DFT results

Calculations on HfZn2/α-Ga2O3(0001) with r2SCAN meta-GGA yield an interface energy of -2.33 J/m². With r2SCAN+rVV10, we obtain for an orthorhombic Fe3Al2Si4(010)/tetragonal BaTiO3(110) stack a minimum atom–atom distance between film and substrate of 1.67 Å and an interface dipole potential of 0.06 eV. Calculations on a delafossite PtCoO2(11-20)/cubic TaC(100) stack with r2SCAN+rVV10 yield an ideal work of separation of 2.26 J/m², a minimum atom–atom distance between film and substrate of 2.15 Å and a junction contact potential of 1.26 eV. With r2SCAN with HSE06 band edges, we obtain for YNi5/GaN(0001) (remark: this method failed its lab check) an n-type SBH of 1.50 eV and a p-type SBH of 1.65 eV. Calculations on a cubic RbCl(110)/cubic La2O3(110) stack with r2SCAN+rVV10 yield an ideal work of separation of 0.42 J/m², a minimum atom–atom distance between film and substrate of 2.81 Å and an interface dipole potential of 0.27 eV. Calculations on Nb3Au2/Ge(001) with r2SCAN with HSE06 band edges (remark: this method failed its lab check) yield an n-type SBH of 0.52 eV and a p-type SBH of 0.13 eV. Calculations on Re/Cd2SeTe(110) with r2SCAN with HSE06 band edges (remark: this method failed a lab check: a barrier's change between two contacts on one III–V crystal; this method failed a lab check: a barrier's change between two nitrides or other such compounds on Si or Ge) yield an n-type SBH of -0.37 eV and a p-type SBH of 1.47 eV. With r2SCAN+rVV10, we obtain for Pm-3m RuAl(111) on Cm ScAl3N4(010) [wurtzite (11-20)] a minimum atom–atom distance between film and substrate of 1.95 Å and an interface dipole potential of 1.25 eV. With r2SCAN+rVV10, we obtain for Ia-3 Y2O3(110) on Fm-3m MgO(100) an ideal work of separation of 0.93 J/m², a minimum atom–atom distance between film and substrate of 2.10 Å and an interface dipole potential of -0.39 eV. With r2SCAN+rVV10, we obtain for Fm-3m Ni(100) on I4/mcm Ir3Si(001) an ideal work of separation of 5.49 J/m², a minimum atom–atom distance between film and substrate of 2.49 Å and a junction contact potential of -0.13 eV. Calculations on Im-3m Mo(100) on R32 Ni3S2(10-11) with r2SCAN+rVV10 yield an ideal work of separation of 3.26 J/m², a minimum atom–atom distance between film and substrate of 2.32 Å and a junction contact potential of -0.83 eV. With r2SCAN meta-GGA, we obtain for the amorphous HfO2/largely disordered HfPt interface (remark: a learned potential made the glass) a work function of the separated electrode of 3.513 eV and a rigid work of separation of 4.141 J/m². Calculations on Mo in Co at 400 K with r2SCAN meta-GGA yield a Gibbs energy of GB segregation of -0.400 eV, a segregation energy at the most favorable site of -0.824 eV and a volume increase per atom of solute in solid solution of 4.617 Å^3. With a dielectric-dependent hybrid + SOC, we obtain for KTaO3/SrTiO3 on KTaO3(001) a VBM of the first layer relative to the second layer of -0.402 eV, a computed Eg(first layer) of 3.775 eV and a computed Eg(second layer) of 3.371 eV. Calculations on L12-ordered CuAu3(100) deposited on tetragonal Cs2HgO2(001) with r2SCAN+rVV10 with HSE06 band edges (remark: this method failed a lab check: a barrier's change between two metals on one substrate) yield an n-type SBH of 2.64 eV and a p-type SBH of 0.77 eV. Calculations on an a-SiO2/mostly crystalline HfO2 interface with a layer of B oxide at a coverage of 10.9×10¹⁴ cations/cm² with r2SCAN meta-GGA (remark: a learned potential made the glass; this method failed its lab check) yield a shift in threshold voltage of -0.184 V, a Δt (thickness added to the stack) of 3.281 Å and an energy difference ΔE per cation relative to the parent oxide crystal of 0.142 eV. Calculations on an orthorhombic LaRh(010)/orthorhombic GeS(100) stack with r2SCAN+rVV10 (remark: this method failed a lab check: work of separation) yield an ideal work of separation of 1.53 J/m². With r2SCAN+rVV10, we obtain for P63/mmc Pt2B(0001) on Fm-3m NiO(100) (remark: this method failed a lab check: work of separation) an ideal work of separation of 1.70 J/m². With r2SCAN+rVV10, we obtain for a NiAs-type RhTe(10-10)/cubic SrTiO3(110) stack (remark: this method failed a lab check: work of separation) an ideal work of separation of 0.50 J/m². With r2SCAN with HSE06 band edges, we obtain for Pt3Ta on amorphous HfO2 (remark: a learned potential made the glass; doubtful) a p-type SBH of 3.336 eV. Calculations on ZrNi on β-Ga2O3(100) with r2SCAN with HSE06 band edges (remark: this method failed its lab check) yield an n-type SBH of 0.27 eV and a p-type SBH of 3.92 eV. With r2SCAN meta-GGA, we obtain for the amorphous HfO2/OsSr interface (remark: a learned potential made the glass; this method failed a lab check: effective work function on HfO₂) an effective work function of 3.363 eV. With r2SCAN meta-GGA, we obtain for Zr2Si/F-terminated diamond(110) an interface energy of -3.03 J/m². Calculations on the interface between amorphous Hf0.8Mg0.2O1.8 and single-layer MoSe2 with r2SCAN meta-GGA (remark: a learned potential made the glass; this method failed its lab check) yield a density of the insulating layer of 8.253 g/cc and an ε∞ of the gate dielectric of 3.931.